PBE+D3 predicts that LaAuSb2 (lanthanum gold antimonide) in P4/nmm, tetragonal has a longitudinal sound speed of 3.53 km s⁻¹, a transverse sound velocity of 1.87 km s⁻¹ and a ΘD of 210 K.
Measurements on MgCu2 (Fd-3m) find a Debye temperature of 336 K (C15, from elastic constants). vdW-DF-cx gives MgCu2 in Fd-3m a longitudinal sound speed of 5.05 km s⁻¹, a transverse sound velocity of 2.61 km s⁻¹ and a ΘD of 358 K.
As measured, Li (Im-3m) has a longitudinal speed of sound of 6000 m/s, a transverse speed of sound of 2820 m/s, or 2.82 km/s (β (bcc, A2)) and a Debye temperature of 344 K (bcc). PBE gives Li in Im-3m a longitudinal sound speed of 5.91 km s⁻¹, a transverse sound velocity of 2.81 km s⁻¹ and a ΘD of 305 K.